Simulation summary

Tl₂SrBaI₆ in R3, #146, uniaxially strained by +4.5% along [0001]; PBEsol+D3 (remark: doubtful: it relaxed to a cell whose proportions differ from the given one's by over 8%); electron effective mass 0.77 m_e
BaSBr in C2/m, #12; TASK; electron effective mass 1.20 m_e
ZnSnS₂ in P6₃mc, #186; MVS; electron effective mass 0.49 m_e
AlGa₄P₂As₃ in Imm2, #44; vdW-DF3-opt1; electron effective mass 0.07 m_e
CaSr₂BaS₄ in Cmmm, #65, -3% (001) biaxial strain; HSE06 (remark: doubtful); electron effective mass 0.41 m_e
BaBiCuS3 in Cmcm; PBEsol (remark: doubtful); electron effective mass 0.38 m_e
C₃₄H₅₄S₂ in P1̄, #2; r2SCAN+D3(BJ) (remark: doubtful: the cell isn't fully relaxed); electron effective mass 4.25 m_e
Ga5Sb2AsS3 in Pmm2; TASK; electron effective mass 0.25 m_e
SnCdPb₃Te₅ in R3m, #160; PBEsol (remark: doubtful: the gap is so narrow that the bands may be inverted); electron effective mass 0.12 m_e
KTlCa2Br6 in R3; r2SCAN; electron effective mass 0.74 m_e
GeAsSe in Pnna, +2.25% biaxial strain in the (001) plane; r2SCAN+D3(BJ); electron effective mass 0.36 m_e
C₂H₉N₄O₄P in Cc, #9; r2SCAN+D3(BJ) (remark: doubtful); electron effective mass 3.37 m_e
Sn₃Cd₂S₃Se₂ in R3̄m, #166; r2SCAN; electron effective mass 0.19 m_e
AlIn₃P₃As in P3m1, #156, -0.75% (0001) biaxial strain; HSE06; electron effective mass 0.11 m_e
CO₂-III, external pressure of 6 GPa; BEEF-vdW; electron effective mass 1.45 m_e
scheelite-type WBaO₄ in I4₁/a, #88; mBEEF (remark: doubtful); electron effective mass 2.99 m_e